Simulation summary

HgGa2Te4 in I-42m was studied in PET-OMAD-S (machine-learned potential), where its single-crystal elastic constant C44 equals 17.46 GPa, its ν_VRH equals 0.329, its longitudinal wave velocity of the polycrystalline aggregate equals 2.806 km/s, its transverse elastic wave velocity in the polycrystal equals 1.416 km/s and its Debye temperature derived from elastic moduli equals 150.6 K.
Within PBEsol, neutral antisite Si on the Pt sublattice (Si_Pt) in PtBaSi3 in I4mm, no. 107 (simulation box of 25 atoms) is found to have an avg. 1NN radial relaxation around the defect (+ outward, − inward) of 0.108 Å and a largest host-atom relaxation distance of 0.152 Å.
Within PET-MAD-S 1.6 (machine-learned potential), Mg substituting for In in D019 Ti3In in P63/mmc (1 in 6) is found to have a substitutional energy of 1.6 eV.
The (001) surface of B1 PbS (15.0 Å thick) was studied in PBE, where its computed electronic band gap equals 0.9 eV. Experimentally, bulk PbS (galena, Fm-3m) has a band gap of 0.4 eV.